Compound; Space group; System; Theory; Remark; Surface energy [J/m²]
HfZr2Ti2N5(010) slab; Immm; film 8.9 angstroms in thickness; HSE06; doubtful: it includes the strain energy of another functional's geometry; 1.51
Co2Ag3Cu(11-20) slab; P3m1; film 6.7 angstroms in thickness; PBEsol; -; 1.28